First-principles data

DFT-r2SCAN run on BaSiTeO6 in P312, (11-24) surface finished: γ_surf = 0.93 J/m2
DFT-r2SCAN run on monoclinic Li24Nb7MoO32 in Cm (remark: the magnetic order is undecided) finished: maximum local magnetic moment = 0.43 μB, magnetic polarization J = 0.02 T, ferromagnetic stabilization energy relative to the lowest competing magnetic order = 0.0 meV per magnetic atom
DFT-r2SCAN run on orthorhombic ordered Cu2Te2.5Se0.5 in Pmmn finished: density = 6.72 g/cm^3, E_hull (compound itself excluded from the hull) = 84 meV atom⁻¹, cohesive energy = 2.96 eV atom⁻¹, density of states at the Fermi level = 0.58 per eV per atom
DFT-HSE06 run on Li2ZrTeO6 in R3 finished: heat of formation = -2.17 eV atom⁻¹